First-principles data

r2SCAN + T-matrix and Boltzmann transport gives Y on C's site in 3C-SiC [F-43m] (charge +3, Y relaxed off the site, no free-carrier scattering, 1e20 defects/cm³, 300 K, relaxation-time approximation) (remark: this method missed its lab check on dopants that give free carriers; the defect's scattering is probably a little low; may not be converged in the phonon mesh) a vibrational frequency below which modes carry 50% of the phonon heat flux of 1.7 THz and a phonon mean free path Λ corresponding to a normalized cumulative thermal conductivity of 50% of 2500 nm.
HSE06 (partly with r2SCAN force constants) + T-matrix and Boltzmann transport gives Zr(C) in C [Fd-3m] (neutral defects, 1 × 10²⁰ cm⁻³, 300 K, RTA) (remark: the same calculation in r2SCAN missed its lab check; from a small supercell, whose images affect the defect strongly) a vibrational frequency below which modes carry 50% of the phonon heat flux of 9.5 THz and a phonon mean free path Λ corresponding to a normalized cumulative thermal conductivity of 50% of 200 nm.
PBEsol (partly with r2SCAN force constants) + T-matrix and Boltzmann transport gives Pt(i) in c-Si (neutral defects, 1 × 10²⁰ cm⁻³, 300 K, RTA) (remark: the same calculation in r2SCAN missed its lab check; from a small supercell, whose images affect the defect strongly; rough, as an atom is too loosely held to be harmonic; rough, as it relaxed to another structure than r2SCAN's; that move may be an artifact of one k-point; rough, as its distortion may be an artifact of one k-point) a vibrational frequency below which modes carry 50% of the phonon heat flux of 3.6 THz and a phonon mean free path Λ corresponding to a normalized cumulative thermal conductivity of 50% of 52 nm.
PBEsol (partly with r2SCAN force constants) + T-matrix and Boltzmann transport gives Na(i) in zinc-blende BN (charge state +1, free-carrier scattering neglected, defect concentration 1 × 10²⁰ cm⁻³, T = 300 K, RTA) (remark: the same calculation in r2SCAN missed its lab check on dopants that give free carriers; the defect's scattering is probably a little low) a vibrational frequency below which modes carry 50% of the phonon heat flux of 5.2 THz and a phonon mean free path Λ corresponding to a normalized cumulative thermal conductivity of 50% of 780 nm.
PBEsol (partly with r2SCAN force constants) + T-matrix and Boltzmann transport gives B(i) in wurtzite AlN [P63mc] (charge state +1, free-carrier scattering neglected, defect concentration 1 × 10²⁰ cm⁻³, T = 300 K, RTA) (remark: the same calculation in r2SCAN missed its lab check on dopants that give free carriers; the defect's scattering is probably a little low) a vibrational frequency below which modes carry 50% of the phonon heat flux of 3.1 THz and a phonon mean free path Λ corresponding to a normalized cumulative thermal conductivity of 50% of 450 nm.
r2SCAN + T-matrix and Boltzmann transport predicts that Co(Al) in sapphire (Al2O3) (charge state -1, 3 unpaired electrons, free-carrier scattering neglected, defect concentration 1 × 10²⁰ cm⁻³, T = 300 K, RTA) (remark: this method missed its lab check on dopants that give free carriers; the defect's scattering is probably a little low; leaves out scattering by the defect's spin or reorientation) has a vibrational frequency below which modes carry 50% of the phonon heat flux of 4.2 THz and a phonon mean free path Λ corresponding to a normalized cumulative thermal conductivity of 50% of 53 nm.
HSE06 (partly with r2SCAN force constants) + T-matrix and Boltzmann transport gives F on O's site in bixbyite In2O3 [Ia-3] (charge +1, no free-carrier scattering, 1e20 defects/cm³, 300 K, relaxation-time approximation) (remark: the same calculation in r2SCAN missed its lab check on dopants that give free carriers; the defect's scattering is probably a little low; the change in the bonds probably reaches beyond the atoms calculated) a vibrational frequency below which modes carry 50% of the phonon heat flux of 1.5 THz and a phonon mean free path Λ corresponding to a normalized cumulative thermal conductivity of 50% of 130 nm.
PBEsol (partly with r2SCAN force constants) + T-matrix and Boltzmann transport predicts that zinc vacancies in GaInO4Zn [R3m] (ordered host, 1×10²⁰ defects per cm³ in charge state -2, at 300 K, within the RTA, excluding free-carrier scattering) (remark: the same calculation in r2SCAN missed its lab check on dopants that give free carriers; the defect's scattering is probably a little low; the real, disordered material conducts heat much less well; a lower structure may have been missed; this charge state may not be the stable one) has a vibrational frequency below which modes carry 50% of the phonon heat flux of 1.3 THz and a phonon mean free path Λ corresponding to a normalized cumulative thermal conductivity of 50% of 240 nm.
r2SCAN + T-matrix and Boltzmann transport gives Au(Mg) in periclase (MgO) (charge state -1, free-carrier scattering neglected, defect concentration 1 × 10²⁰ cm⁻³, T = 300 K, RTA) (remark: this method missed its lab check on dopants that give free carriers; the defect's scattering is probably a little low; may not be converged in the phonon mesh) a vibrational frequency below which modes carry 50% of the phonon heat flux of 6.8 THz and a phonon mean free path Λ corresponding to a normalized cumulative thermal conductivity of 50% of 23 nm.